First-principles data

| Compound | Space group | Method | Remark | Magnetization M [μB/atom] |
|---|---|---|---|---|
| SrBiO2I | I4mm, No. 107 | hybrid DFT (HSE06) | - | 0.00 |
| Hf2NbSb | I-4 | DFT (r2SCAN) | - | 0.00 |
| I | Cmcm | r2SCAN+rVV10 | - | 0.00 |
| Ta2CrOs | Fm-3m | DFT (r2SCAN) | - | 0.00 |
| La2NiO4 | Immm, No. 71 | r2SCAN+U | - | 0.00 |
| Sr2H2IBr | P4mm | r2SCAN+rVV10 | - | 0.00 |
| Ce2RuN4 | I4/mmm, No. 139 | DFT (r2SCAN) | the magnetic order is undecided | 0.03 |
| Nb2O4IBr | Pm, No. 6 | r2SCAN+rVV10 | - | 0.00 |
| RbZn4N3 | R-3m, No. 166 | DFT (r2SCAN) | - | 0.00 |
| Mg2NiH4 | I41/a, No. 88 | DFT (r2SCAN) | - | 0.00 |
| Sr2Au5Cd6O2 | I4/mmm, No. 139 | r2SCAN+rVV10 | - | 0.00 |
| Ba(N3)2 | R-3m, No. 166 | DFT (r2SCAN) | - | 0.00 |